α-cristobalite SiO2(101) with 4.9 single silanols per nm², band of the antisymmetric C-H stretch of CH2 bonded to C and O (3 modes per cell) at the reacting site after the step O-H* + Hf(OEt)4 → O-Hf(OEt)3* + EtOH, 1.6 nm² cell by DFT-PBEsol (remark: not checked against measurements; the product may have lower forms) → out-of-plane IR intensity per cell 3.9 km/mol
H–Si(100)(2×1) with one Si–H bond per dimer atom, band of the rock of CH3 bonded to N (the highest in wavenumber of 3 such; 2 modes per cell) at the reacting site after the step Si-H* + HfCp(NMe2)3 → Si-Hf(C5H5)(NMe2)2* + HNMe2, 1.2 nm² surface cell by r²SCAN+rVV10 (remark: not checked against measurements; the product may have lower forms) → out-of-plane IR intensity per cell 4.3 km/mol